rev-vdW-DF2 run on Al(EtCp)Cl2 adsorbed on Al-terminated RuAl(100) finished: max. Al-Cl bond length (adsorbate) = 2.35 Å
rev-vdW-DF2 run on Al(CH3)2Cl2 on the Al/Ir-terminated (110) surface of IrAl (remark: some starts fell apart, so it may be short-lived) finished: max. Al-Cl bond length (adsorbate) = 2.39 Å
rev-vdW-DF2 run on Al(N(CH3)2)Cl2 on the Al-terminated Al3Ti(110) surface finished: max. Al-Cl bond length (adsorbate) = 2.40 Å